Computed values

Compound, Space group, Functional, E_f [eV atom⁻¹]
LiLu2NbO6, "P21/c, no. 14", DFT (PBEsol), -3.10
KSrSb, "P63/mmc, no. 194", DFT (r2SCAN), -0.98
LuSc3O6, "R-3, no. 148", MACE-MPA-0 (machine-learned potential), -3.64
MnAl6Ge2, "P-62m, no. 189", r2SCAN+rVV10, 0.01